Compound, Space group, System, Theory, Remark, Result
clean (10-10)-oriented GaN surface, -, "W atom (bonded to 6 F, and to N of the surface) of intact adsorbed WF6, at a coverage of 1.01/nm²", r2SCAN on r2SCAN+rVV10 geometries, "partly dissociated, with a bond stretched by over 18%; less sure, as electrons probably drifted into a level that the hole pulls down", Bader charge of W with the core hole (hole charge included) 2.94 e; Bader electrons gained by the adsorbate upon core-hole creation (overestimates the charge transfer) 0.76
ligand exchange Nb(N(CH3)2)5 + Si2H6 → NbH(N(CH3)2)4 + CH3N(CH3)SiH2SiH3 in the gas phase, -, -, ωB97X-D3(BJ), -, "distance between the Nb and N atoms of the reacting bond in the first reactant 2.03 Å; Mayer's bond order for the reacting niobium-nitrogen bond in the first-listed reactant 0.93; atomic charge of Nb in the first reactant from Hirshfeld population analysis 0.85 e; length of the silicon–hydrogen bond that reacts in the second reactant 1.49 Å; Si-H Mayer BO (reacting bond, reactant 2) 0.95; reaction-site Si charge in the second reactant from Hirshfeld population analysis 0.2 e"
a single In adatom on monolayer MoSe2, -, -, r2SCAN+rVV10, the program warned about an electronic state, shortest distance to an Se atom at the transition state of the lowest-barrier hop 3.02 Å; vertical distance above the clean surface's outermost atom at the saddle of the minimum-barrier hop 2.40 Å; Bader partial charge at the lowest-barrier hop's transition state 0.57 e; magnitude of the adatom's Hirshfeld spin moment at the transition state of the lowest-barrier hop 0.20 Bohr magnetons
NbP (niobium monophosphide), #109, "free-standing (100) slab, 0.67 nm thick,, thickness: 4 atomic layers, adsorbate: O (ordered, top side only), coverage: 2.6 atoms/nm²", RPBE on rescaled r2SCAN geometries, not checked against measurements, "surface binding energy per adsorbed O atom with respect to ½ O2 (negative if favourable, not ZPE-corrected) -4.73 eV"
second intermediate in the aqueous cleavage of the Si-Ge bond of SiH2(GeH3)-GeH3 (a cluster model of SiGe) by F⁻ with NH4⁺, -, "3 further explicit waters, etchant at 1 mol/L, its parts already together, associative path; at this point: with the bond broken and a new group on the center", ωB97M-V/SMD//B3LYP-D4, -, Si-Ge Wiberg bond order (bond to the leaving group) 0.07; intrinsic atomic orbital partial charge on the central silicon atom 0.87 e; charge of the departing Ge atom in the intrinsic atomic orbital basis -0.32 e; Wiberg bond order of the new Si–F bond 0.53
Cu2O, Pn-3m, "interstitial H, charge +1, Cs symmetry, local vibrational mode: the 4th highest of 6 found about its light atoms, mostly of atoms other than the defect's H, in a phonon gap", r2SCAN, the structure may be metastable in r2SCAN, "modal KE fraction (O neighbour, 0.98 Å from defect H) 0.65; fraction of the mode's kinetic energy on a nearby O atom (larger contribution of 2 such atoms) 0.10; fraction of the mode's kinetic energy on a nearby O atom (smaller contribution of 2 such atoms) 0.08; mode kinetic energy fraction on the defect H 0.04; fraction of the mode's kinetic energy on a nearby Cu atom 0.02"
substitutional Si on the Ga site near the interface of Si3N4 on the polar faces of Al0.25Ga0.75N, -, "3.9 Å inside Al0.25Ga0.75N from its N-polar (000-1) interface with Si3N4 (interface 2), bonded to 4 N", HISS, one site in one model; shallow levels aren't counted, stable charge state across the Al0.25Ga0.75N band gap 1 e
bare Rh(111) surface, -, "band of the C-H stretch of CH3 bonded to two Rh (the higher in wavenumber of 2 such; one mode per cell) at the reacting site after the step AlMe3 → AlMe2* + Me*, lateral cell size 1.0 nm²", PBEsol, the product may have lower forms, average length of the bonds undergoing the stretching vibration 1.107 Å
amorphous GaZnO_x (Ga/Zn = 1/5), -, "Zn atom (bonded to 4 O; 3.84 Å from the defect) at interstitial H (charge +1; as a hydroxyl; nearest metals Zn at 2.3 Å, Zn at 2.4 Å, Zn at 2.4 Å, Ga at 2.6 Å and Zn at 3.1 Å)", LAK on r2SCAN geometries, such values missed their lab check; a learned potential made the glass; includes a lasting rearrangement of the glass, ⁶⁷Zn quadrupolar coupling constant C_Q 17.9 MHz
an O vacancy with added H near the interface of amorphous Al2O3 on amorphous SiO2, -, 1.7 Å into the amorphous SiO2 from interface 1, HSE06, one site in one model; shallow levels aren't counted; the passivant doesn't stay bonded at the defect, preferred charge state for a Fermi level at the valence band top of amorphous Al2O3 3 e; stable defect charge for the Fermi level at the bottom of the conduction band of amorphous Al2O3 -1 e
CH3NC(CH3)NCH2_ads on copper (111), -, -, RPBE//rev-vdW-DF2, the same calculation in rev-vdW-DF2 missed its lab check, "adsorption energy E_ads (negative = bound) -0.09 eV; E_form (ref. CH4(g), NH3(g), H2(g)) 6.69 eV"
zinc-blende ZnS, #216, "S on the Zn site, charge +2, atom: S with 3 S at 1.99 to 2.45 Å, part of the defect", HSE06 ΔSCF on r2SCAN geometries, "such values missed their lab check, which had only other elements", change in sulfur 2p binding energy from its perfect-crystal value 2.45 eV